## AsN₃O₄Y₂ (P-1, No. 2)
r2SCAN+rVV10 results
static dielectric constant ε_0: 10.1

## CaCs₂HfO₄ (I-4, No. 82)
DFT-r2SCAN results
static dielectric constant ε_0: 11.2

## Cs3LaI4Br2 (P21/c)
r2SCAN+rVV10 results
static dielectric constant ε_0: 7.4

## DyLiO₆Ti₂ (Pmn2₁, No. 31)
DFT-r2SCAN results
static dielectric constant ε_0: 44.0